Computed values

crystal	case	method	remark	ε<sub>xx</sub>^∞ (x ⊥ c)	ε<sub>zz</sub>^∞ (z ∥ c)
GaN (wurtzite), Be content 25% and Zr content 25% of cation sites	fully relaxed, single Ga<sub>24</sub>Be<sub>12</sub>Zr<sub>12</sub>N<sub>48</sub> SQS	r2SCAN+rVV10	this method missed its lab check	6.14	6.27
wurtzite-type Zn<sub>0.67</sub>Mg<sub>0.33</sub>O containing Si at 4.17% of cation sites and charge-balancing cation vacancies at 4.17% of cation sites	fully relaxed, single Zn<sub>28</sub>Mg<sub>16</sub>Si<sub>2</sub>O<sub>48</sub> SQS	r²SCAN	the same calculation in r2SCAN+rVV10 missed its lab check	3.48	3.54